Q: What does r²SCAN give for Hf2ZrMn (#63)?
A: The n(Hf 5d) per atom summed over filled states is 3.1, the DOS-weighted average of E − EF over occupied Hf 5d states is -1.68 eV, the n(Zr 4d) per atom summed over filled states is 3.1, the DOS-weighted average of E − EF over occupied Zr 4d states is -1.60 eV, the n(Mn 3d) per atom summed over filled states is 5.6 and the DOS-weighted average of E − EF over occupied Mn 3d states is -2.76 eV.

Task: estimate the r²SCAN result for PdIn2Ga3 (#194).
Answer: n(Pd 4d) per atom summed over filled states 9.3, DOS-weighted average of E − EF over occupied Pd 4d states -3.35 eV, n(In 5s) per atom summed over filled states 1.3, DOS-weighted average of E − EF over occupied In 5s states -4.09 eV, n(In 5p) per atom summed over filled states 1.6 and DOS-weighted average of E − EF over occupied In 5p states -4.32 eV

Q: What does r²SCAN give for Nb3Ir4Ga (#123)?
A: The n(Nb 4d) per atom summed over filled states is 4.1, the DOS-weighted average of E − EF over occupied Nb 4d states is -2.75 eV, the n(Ir 5d) per atom summed over filled states is 7.9, the DOS-weighted average of E − EF over occupied Ir 5d states is -3.22 eV, the n(Ga 4s) per atom summed over filled states is 1.0 and the DOS-weighted average of E − EF over occupied Ga 4s states is -8.14 eV.

Task: estimate the r²SCAN result for BaCu5Al2 (Immm).
Answer: n(Ba 5p) per atom summed over filled states 6.0, DOS-weighted average of E − EF over occupied Ba 5p states -13.13 eV, n(Cu 3d) per atom summed over filled states 9.8, DOS-weighted average of E − EF over occupied Cu 3d states -3.07 eV, n(Al 3p) per atom summed over filled states 2.7 and DOS-weighted average of E − EF over occupied Al 3p states -2.62 eV

Q: What does r2SCAN+U give for CaNiTi(PO4)3 (R3c)?
A: The n(O 2p) per atom summed over filled states is 5.0 and the DOS-weighted average of E − EF over occupied O 2p states is -3.29 eV.

Q: What does r²SCAN give for Ba3ScTi2O9 (#164)?
A: The n(Ba 5p) per atom summed over filled states is 5.9, the DOS-weighted average of E − EF over occupied Ba 5p states is -10.14 eV, the n(Sc 3d) per atom summed over filled states is 1.2, the DOS-weighted average of E − EF over occupied Sc 3d states is -2.46 eV, the n(Ti 3d) per atom summed over filled states is 2.0 and the DOS-weighted average of E − EF over occupied Ti 3d states is -2.79 eV.

Q: What does r2SCAN+U give for Fe3TiO6 (#1)?
A: The n(Fe 3d) per atom summed over filled states is 5.8, the iron 3d band centre (filled states only, valence band top at zero) is -5.86 eV, the n(Ti 3d) per atom summed over filled states is 1.9, the titanium 3d band centre (filled states only, valence band top at zero) is -4.96 eV, the n(O 2p) per atom summed over filled states is 5.1 and the oxygen 2p band centre (filled states only, valence band top at zero) is -4.34 eV.

Q: What does r²SCAN give for La6CoIrSn2 (#12)?
A: The n(Ir 5d) per atom summed over filled states is 7.9, the DOS-weighted average of E − EF over occupied Ir 5d states is -3.35 eV, the n(Sn 5s) per atom summed over filled states is 1.5, the DOS-weighted average of E − EF over occupied Sn 5s states is -6.85 eV, the n(Sn 5p) per atom summed over filled states is 3.1 and the DOS-weighted average of E − EF over occupied Sn 5p states is -1.50 eV.

Task: estimate the r²SCAN result for Ru2HfAl (Fm-3m).
Answer: n(Ru 4d) per atom summed over filled states 7.5, DOS-weighted average of E − EF over occupied Ru 4d states -2.01 eV, n(Hf 5d) per atom summed over filled states 2.9, DOS-weighted average of E − EF over occupied Hf 5d states -2.57 eV, n(Al 3p) per atom summed over filled states 2.1 and DOS-weighted average of E − EF over occupied Al 3p states -3.12 eV

Q: What does r²SCAN give for ThBrF3 (Pnma)?
A: The n(F 2p) per atom summed over filled states is 5.4 and the fluorine 2p band centre (filled states only, valence band top at zero) is -4.44 eV.

Task: estimate the r²SCAN result for NbN (#189).
Answer: n(Nb 4d) per atom summed over filled states 3.5, DOS-weighted average of E − EF over occupied Nb 4d states -4.33 eV, n(N 2p) per atom summed over filled states 4.0 and DOS-weighted average of E − EF over occupied N 2p states -5.84 eV

Task: estimate the r²SCAN result for Sc2Fe (#12).
Answer: n(Sc 3d) per atom summed over filled states 1.9, DOS-weighted average of E − EF over occupied Sc 3d states -1.37 eV, n(Fe 3d) per atom summed over filled states 6.9 and DOS-weighted average of E − EF over occupied Fe 3d states -2.30 eV

Task: estimate the r²SCAN result for Sc2Ga3Si2 (C2/m).
Answer: n(Sc 3d) per atom summed over filled states 2.0, DOS-weighted average of E − EF over occupied Sc 3d states -2.16 eV, n(Ga 4s) per atom summed over filled states 1.1, DOS-weighted average of E − EF over occupied Ga 4s states -6.47 eV, n(Ga 4p) per atom summed over filled states 2.1 and DOS-weighted average of E − EF over occupied Ga 4p states -4.19 eV

Task: estimate the r²SCAN result for AuScSnS3 (#63).
Answer: n(Au 5d) per atom summed over filled states 9.5, gold 5d band centre (filled states only, valence band top at zero) -4.28 eV, n(Sc 3d) per atom summed over filled states 1.6, n(Sn 5s) per atom summed over filled states 1.8, tin 5s band centre (filled states only, valence band top at zero) -6.06 eV and n(Sn 5p) per atom summed over filled states 1.8

Q: What does r²SCAN give for WCo6Al5 (#65)?
A: The n(W 5d) per atom summed over filled states is 5.0, the DOS-weighted average of E − EF over occupied W 5d states is -3.67 eV, the n(Co 3d) per atom summed over filled states is 8.0, the DOS-weighted average of E − EF over occupied Co 3d states is -2.17 eV, the n(Al 3p) per atom summed over filled states is 2.4 and the DOS-weighted average of E − EF over occupied Al 3p states is -4.22 eV.

Task: estimate the r²SCAN result for Pd2Cu3Au (#123).
Answer: n(Pd 4d) per atom summed over filled states 9.5, DOS-weighted average of E − EF over occupied Pd 4d states -2.64 eV, n(Cu 3d) per atom summed over filled states 9.8, DOS-weighted average of E − EF over occupied Cu 3d states -2.22 eV, n(Au 5d) per atom summed over filled states 9.8 and DOS-weighted average of E − EF over occupied Au 5d states -4.75 eV

Task: estimate the r²SCAN result for Sc4Cu2AuAl (#166).
Answer: n(Al 3p) per atom summed over filled states 2.9 and DOS-weighted average of E − EF over occupied Al 3p states -2.27 eV

Q: What does r2SCAN+rVV10 give for Ge5Te4Se (#139)?
A: The n(Ge 4s) per atom summed over filled states is 1.9, the germanium 4s band centre (filled states only, valence band top at zero) is -7.76 eV, the n(Ge 4p) per atom summed over filled states is 2.1, the n(Te 5s) per atom summed over filled states is 1.8, the tellurium 5s band centre (filled states only, valence band top at zero) is -11.74 eV and the n(Te 5p) per atom summed over filled states is 4.1.

Task: estimate the r²SCAN result for SrRu2Ga2C (#123).
Answer: n(C 2p) per atom summed over filled states 3.1 and DOS-weighted average of E − EF over occupied C 2p states -4.74 eV

Task: estimate the r²SCAN result for Sc3RhGaAl2Si2 (#38).
Answer: n(Sc 3d) per atom summed over filled states 1.9, DOS-weighted average of E − EF over occupied Sc 3d states -2.38 eV, n(Rh 4d) per atom summed over filled states 8.4, DOS-weighted average of E − EF over occupied Rh 4d states -3.18 eV, n(Ga 4s) per atom summed over filled states 1.0 and DOS-weighted average of E − EF over occupied Ga 4s states -7.60 eV

Task: estimate the r2SCAN+rVV10 result for BaAu2SbAs (#11).
Answer: n(Ba 5p) per atom summed over filled states 6.0, DOS-weighted average of E − EF over occupied Ba 5p states -13.71 eV, n(Au 5d) per atom summed over filled states 9.7, DOS-weighted average of E − EF over occupied Au 5d states -4.94 eV, n(Sb 5s) per atom summed over filled states 1.8 and DOS-weighted average of E − EF over occupied Sb 5s states -9.60 eV

Q: What does r²SCAN give for ScMoGe (#62)?
A: The n(Sc 3d) per atom summed over filled states is 1.9, the DOS-weighted average of E − EF over occupied Sc 3d states is -1.65 eV, the n(Mo 4d) per atom summed over filled states is 5.3, the DOS-weighted average of E − EF over occupied Mo 4d states is -2.15 eV, the n(Ge 4s) per atom summed over filled states is 1.3 and the DOS-weighted average of E − EF over occupied Ge 4s states is -9.05 eV.

Task: estimate the r2SCAN+U result for KCeBr3 (#12).
Answer: n(K 3p) per atom summed over filled states 6.0, potassium 3p band centre (filled states only, valence band top at zero) -15.26 eV, n(Ce 5d) per atom summed over filled states 1.8, n(Ce 4f) per atom summed over filled states 1.2, cerium 4f band centre (filled states only, valence band top at zero) -1.22 eV and n(Br 4p) per atom summed over filled states 5.5

Q: What does r²SCAN give for CsAc2(IO6)(O2) (#10)?
A: The n(Cs 5p) per atom summed over filled states is 5.9, the cesium 5p band centre (filled states only, valence band top at zero) is -7.26 eV, the n(Ac 6d) per atom summed over filled states is 1.0, the actinium 6d band centre (filled states only, valence band top at zero) is -3.30 eV, the n(Ac 5f) per atom summed over filled states is 0.4 and the actinium 5f band centre (filled states only, valence band top at zero) is -2.91 eV.